compound	case	method	remark	result
m-HfO$_{2}$(001), bare and reconstructed, then with O replaced by 2 Br at 0.9 per nm²	recoil ejection of Br from the surface, Br recoil perpendicular to and away from the surface, site 0.69 Å below the outermost atom, 3 Br–Hf surface bonds, cell area 1.06 nm², 0 K	r²SCAN	not checked against measurements	E$_{removal}$ (neutral Br to infinite separation, unrelaxed) 5.53 eV
H-terminated Si(111) (one H per surface Si) after addition of 2.6 HCl per nm²	recoil ejection of Si from the surface, kick along the outward normal to the Si atom and not to its ligands, which has 1 Si-Si and 3 Si-Cl bonds to the surface or its ligands and lies 0.82 Å below the highest atom, 1.15 nm² cell at 0 K	HSE06 on r2SCAN geometries	the same calculation in r2SCAN missed its lab check on differences between elements' cohesive energies	E$_{removal}$ (neutral Si to infinite separation, unrelaxed) 12.57 eV